r2SCAN meta-GGA run on AgBiCl2S [Cmcm] finished: computed least direct gap = 1.32 eV
r²SCAN with independent particles and HSE06's gap, where absorption reaches 1 per μm run on cubic SrTiO3 [Pm-3m] (remark: by direct transitions alone, 0.39 eV above the indirect gap) finished: photon energy at which absorption reaches 1 per μm = 3.72 eV
r2SCAN meta-GGA run on ScNbNi2P16 [P312] finished: mean ε2 of the transitions between bands from 800 to 2500 nm = 44.1, mean absorption of a small sphere in water from 700 to 1350 nm = 5.1 μm² per μm³, mean absorption of a small sphere in water from 400 to 700 nm = 12.3 μm² per μm³
HSE06 hybrid DFT run on BrCl3PbSr [Pmn2_1] finished: computed band gap = 4.40 eV
PBEsol, quasi-harmonic to first order run on Li2LaIn [Fm-3m] finished: mean linear thermal expansion at 300 K by PBEsol = 20.3 10⁻⁶/K, mean Grüneisen parameter at 300 K by PBEsol = 1.43, thermal pressure coefficient at 300 K by PBEsol = 2.49 MPa/K
PBEsol with the coupling to phonons run on S3SiY4 [I4/mmm] finished: Sommerfeld coefficient γ = 7.77 mJ/(mol K²)
r2SCAN meta-GGA run on RbAl(SO3)(OH)2 [Ama2] finished: volume = 12.4 Å³/atom
derived from perturbation theory for the dielectric response (r²SCAN) run on vanadium(V) oxide (V2O5) [C2/c] finished: largest principal refractive index = 3.10, largest principal Born charge of V = 8.49 e
r2SCAN meta-GGA run on titanium trisulfide (TiS3) [P2_1/m] finished: energy of formation = -1.13 eV/atom
r²SCAN+rVV10 run on AsGa2KSe2 [P-4m2] finished: density = 4.58 g/cm³, cohesive energy = 3.43 eV/atom
r2SCAN meta-GGA run on ordered Ba0.5Sr1.5Pt [P-3m1] finished: volume = 40.9 Å³/atom
r²SCAN+rVV10 run on ClInS3Zr [P2_1/m] finished: net moment = 0.00 μB/atom